Simulation summary

full matrix elements in PBEsol, on HSE06's bands run on wurtzite AlP (space group #186), carriers: electrons finished: full-matrix-element electron mobility = 310 cm²/Vs
full matrix elements in PBEsol, on HSE06's bands run on rhombohedral Al4C3 (space group #166) finished: full-matrix-element electron mobility = 290 cm²/Vs
full matrix elements in PBEsol, on HSE06's bands run on ZnIn2SnP4 (space group #121) finished: full-matrix-element electron mobility = 4500 cm²/Vs